Simulation summary

r2SCAN+rVV10 run on shorted FeCAP made of (001)-oriented Pca21 Hf0.5Zr0.5O2 and Mo(110) electrodes, 8 cation planes thick, ordered alloy, bcc Mo strained to fit the film, abrupt single-domain model, polarization counted from cubic fluorite, with 1/2 O added and 1/2 H added for each outermost cation at its top interface, polarized away from the top interface (remark: not checked against measurements) finished: normal component of the electric field within the film (negative if directed against the polarisation) = -2.3 MV/cm
r2SCAN+rVV10 run on a shorted capacitor of polar (Pca21) Hf0.5Zr0.5O2 (001) between W(110) electrodes, 8 cation planes thick, ordered alloy, bcc W strained to fit the film, abrupt single-domain model, polarization counted from cubic fluorite, with Y in place of all the outermost cations and 1/2 O removed for each outermost cation at its top interface, polarized away from the top interface (remark: not checked against measurements) finished: normal component of the electric field within the film (negative if directed against the polarisation) = -3.7 MV/cm
RPBE on r2SCAN+rVV10 geometries run on tetragonal PbTiO3(001) thin film (space group P4mm) with platinum (001) top and bottom electrodes shorted together, 16 cation planes thick, ending in TiO2 below and PbO above, fcc Pt strained to fit the film, abrupt single-domain model, polarized away from the top interface (remark: not checked against measurements; a band edge is near the Fermi level in r2SCAN+rVV10, so carriers may spill into the film) finished: normal component of the electric field within the film (negative if directed against the polarisation) = -3.4 MV/cm
RPBE on r2SCAN+rVV10 geometries run on capacitor stack at 0 V (film: wurtzite AlN (0001), both electrodes: Ru (0001)), 10 cation planes thick, hcp Ru strained to fit the film, abrupt single-domain model (remark: not checked against measurements; sensitive to the k-mesh) finished: normal component of the electric field within the film (negative if directed against the polarisation) = 0.9 MV/cm
RPBE on r2SCAN+rVV10 geometries run on shorted FeCAP made of (111)-oriented Pca21 Hf0.5Zr0.5O2 and Ru(0001) electrodes, abrupt monodomain MFM stack, ordered alloy of 6 cation layers, hcp Ru strained to the ferroelectric, 1/2 additional F per terminal cation at the top electrode, P taken relative to cubic fluorite and pointing toward that electrode (remark: not checked against measurements) finished: normal component of the electric field within the film (negative if directed against the polarisation) = 1.6 MV/cm
PBEsol on r2SCAN+rVV10 geometries run on tetragonal (P4mm) BaTiO3(001) sandwiched between SrO-terminated SrRuO3(001) electrodes under short-circuit conditions, monodomain ferroelectric of 17 cation planes with TiO2 terminations, biaxially strained by -3%, cubic-perovskite-type SrRuO3 epitaxially strained to it, atomically sharp interfaces (remark: not checked against measurements; sensitive to spin; carriers spilled into the film in r2SCAN+rVV10, so barriers and fields reflect a pinned band edge, not the interface) finished: normal component of the electric field within the film (negative if directed against the polarisation) = -3.8 MV/cm
PBEsol on r2SCAN+rVV10 geometries run on wurtzite Ga0.67Sc0.33N(0001) thin-film capacitor with its top and bottom Al(111) electrodes shorted together, 8 cation planes thick, ordered alloy with zigzag chains of the rarer cation, fcc Al strained to fit the film, single domain (remark: not checked against measurements; an electrode reconstructed; an interface reacted) finished: normal component of the electric field within the film (negative if directed against the polarisation) = 1.2 MV/cm
r2SCAN+rVV10 run on a shorted capacitor of polar (Pca21) ZrO2 (001) between Mo(110) electrodes, 8 cation planes thick, bcc Mo strained to fit the film, abrupt single-domain model, polarization counted from cubic fluorite (remark: not checked against measurements) finished: normal component of the electric field within the film (negative if directed against the polarisation) = -1.1 MV/cm
r2SCAN+rVV10 run on tetragonal KNbO3(001) thin film (space group P4mm) with silver (001) top and bottom electrodes shorted together, monodomain ferroelectric of 16 cation planes, NbO2 facing the bottom electrode and KO the top, fcc Ag epitaxially strained to it, atomically sharp interfaces, up-polarized after the down state reversed spontaneously (remark: not checked against measurements; sensitive to the k-mesh; carriers spilled into the film in r2SCAN+rVV10, so barriers and fields reflect a pinned band edge, not the interface) finished: normal component of the electric field within the film (negative if directed against the polarisation) = 4.0 MV/cm
RPBE on r2SCAN+rVV10 geometries run on wurtzite ZnO(0001) thin-film capacitor with its top and bottom Pd(111) electrodes shorted together, 8-cation-layer film, fcc Pd electrodes strained to the film's lattice, monodomain, sharp interfaces (remark: not checked against measurements; sensitive to spin; a band edge is near the Fermi level in r2SCAN+rVV10, so carriers may spill into the film) finished: normal component of the electric field within the film (negative if directed against the polarisation) = 0.8 MV/cm
RPBE on r2SCAN+rVV10 geometries run on a shorted capacitor of tetragonal (P4mm) PbZr0.5Ti0.5O3 (001) between NbO2-ended SrNbO3(001) electrodes, 17 cation planes thick, ending in PbO, ordered alloy, cubic perovskite SrNbO3 strained to fit the film, abrupt single-domain model (remark: not checked against measurements; sensitive to spin; carriers spilled into the film in r2SCAN+rVV10, so barriers and fields reflect a pinned band edge, not the interface) finished: normal component of the electric field within the film (negative if directed against the polarisation) = -1.5 MV/cm
PBEsol on r2SCAN+rVV10 geometries run on a shorted capacitor of tetragonal (P4mm) PbTiO3 (001) between SrO-ended SrRuO3(001) electrodes, 17 cation planes thick, ending in TiO2, cubic perovskite SrRuO3 strained to fit the film, abrupt single-domain model, with Al in place of all the outermost cations at its top interface, polarized toward the top interface, reached by spontaneous reversal from the opposite polarity (remark: not checked against measurements; sensitive to spin; carriers spilled into the film in r2SCAN+rVV10, so barriers and fields reflect a pinned band edge, not the interface) finished: normal component of the electric field within the film (negative if directed against the polarisation) = -2.8 MV/cm
TASK on r2SCAN+rVV10 geometries run on a shorted capacitor of polar (Pca21) Hf0.5Zr0.5O2 (001) between C-ended TiC(111) electrodes, 8 cation planes thick, ordered alloy, rock-salt TiC strained to fit the film, single domain, polarization counted from cubic fluorite (remark: not checked against measurements; an electrode reconstructed; an interface reacted) finished: normal component of the electric field within the film (negative if directed against the polarisation) = 1.3 MV/cm
LDA on r2SCAN+rVV10 geometries run on short-circuited ZrB2/wz-AlN/ZrB2 heterostructure (B-terminated electrodes, all layers (0001)-oriented), 8 cation layers thick, AlB2-type ZrB2 strained to match the film, abrupt interfaces, single domain (remark: not checked against measurements) finished: normal component of the electric field within the film (negative if directed against the polarisation) = 7.4 MV/cm
TASK on r2SCAN+rVV10 geometries run on shorted Hf0.5Zr0.5O2-based FeCAP (Pca21 phase, (111) orientation) with Pt(111) electrodes, 6 cation layers thick, ordered alloy, fcc Pt strained to match the film, abrupt interfaces, single domain, polarization relative to cubic fluorite (remark: not checked against measurements; an electrode reconstructed) finished: normal component of the electric field within the film (negative if directed against the polarisation) = 0.0 MV/cm
LDA on r2SCAN+rVV10 geometries run on a shorted capacitor of wurtzite Ga0.67Sc0.33N (0001) between Mo-ended MoN(0001) electrodes, 8 cation planes thick, ordered alloy with zigzag chains of the rarer cation, NiAs-type MoN strained to fit the film, single domain (remark: not checked against measurements; an interface reacted) finished: normal component of the electric field within the film (negative if directed against the polarisation) = -0.1 MV/cm
LDA on r2SCAN+rVV10 geometries run on wurtzite Al0.67Sc0.33N(0001) film sandwiched between Si-terminated CoSi2(111) electrodes under short-circuit conditions, 8 cation planes thick, ordered alloy with zigzag chains of the rarer cation, fluorite-type CoSi2 strained to fit the film, abrupt single-domain model (remark: not checked against measurements; an electrode reconstructed) finished: normal component of the electric field within the film (negative if directed against the polarisation) = 0.6 MV/cm
LDA on r2SCAN+rVV10 geometries run on shorted TiC/BaTiO3/TiC ferroelectric capacitor (tetragonal P4mm film, all layers (001)-oriented), 17 cation planes thick, ending in TiO2, rock-salt TiC strained to fit the film, abrupt single-domain model (remark: not checked against measurements; the electrode is strained by up to 8.2%; carriers spilled into the film in r2SCAN+rVV10, so barriers and fields reflect a pinned band edge, not the interface) finished: normal component of the electric field within the film (negative if directed against the polarisation) = -2.2 MV/cm
LDA on r2SCAN+rVV10 geometries run on wurtzite Al0.67Sc0.33N(0001) thin-film capacitor with its top and bottom Al(111) electrodes shorted together, single-domain ordered-alloy slab with 10 cation planes, minority cations forming zigzag chains, fcc aluminum strained to fit the slab, atomically abrupt interfaces (remark: not checked against measurements; an electrode reconstructed) finished: normal component of the electric field within the film (negative if directed against the polarisation) = 0.5 MV/cm
PBEsol on r2SCAN+rVV10 geometries run on short-circuited metal-ferroelectric-metal stack of orthorhombic Pca2_1 ZrO2(001) with VO2-terminated SrVO3(001) on both sides, 8 cation planes thick, cubic perovskite SrVO3 strained to fit the film, abrupt single-domain model, polarization counted from cubic fluorite (remark: not checked against measurements; the electrode is strained by up to 6.3%; an electrode reconstructed; sensitive to spin) finished: normal component of the electric field within the film (negative if directed against the polarisation) = 6.1 MV/cm
r2SCAN+rVV10 run on tetragonal (P4mm) KNbO3(001) sandwiched between VO2-terminated SrVO3(001) electrodes under short-circuit conditions, KO-terminated film of 17 cation planes, cubic perovskite SrVO3 electrodes coherently strained to the film, sharp interfaces, monodomain (remark: not checked against measurements; sensitive to the k-mesh; sensitive to spin; carriers spilled into the film in r2SCAN+rVV10, so barriers and fields reflect a pinned band edge, not the interface) finished: normal component of the electric field within the film (negative if directed against the polarisation) = -0.7 MV/cm